Simulation summary

| compound | space group | case | functional | result |
|---|---|---|---|---|
| RuMn | P4/mmm | - | GGA-PBEsol | density 10.60 g/cm³; mean distance to the nearest neighbour 2.574 Å; lattice constant a 2.609 Å; lattice constant c 3.592 Å; mean distance from the Ru site to its 12 nearest neighbours 2.586 Å |
| C10H6Se2 | P-1 | at 1 GPa | r2SCAN+rVV10 | electron effective mass 1.20 m_e |
| PtPd3Co4 | I4/mmm | - | EAM (force field) | shear modulus (Hill average) 64.95 GPa; Young's modulus (Hill average) 176.1 GPa; elastic constant C11 263.2 GPa; elastic constant C12 174.9 GPa; elastic constant C13 181.1 GPa; elastic constant C33 235.0 GPa |
| HfTiSnS6 | R-3 | R-3 order with 0% unlike pairs | r2SCAN+D3(BJ) | formation energy -1.28 eV/atom |
| C16H8F6O6S2 | P-1 | at 3 GPa | rVV10 | calculated smallest direct gap 1.604 eV |
| Rb4NaH5 | R-3m | - | HSE | formation energy -0.15 eV/atom |
| wurtzstannite Cu2ZnGeS4 | - | +1.6% uniaxial strain along [010], other dimensions held | r²SCAN | mean distance to the nearest neighbour 2.274 Å; shortest distance from Cu to its first shell of neighbours 2.287 Å; longest distance from Cu to its first shell of neighbours 2.319 Å |
| Ag2HgSnSe2Te2 | C2 | - | GGA-PBEsol | bulk modulus 46 GPa |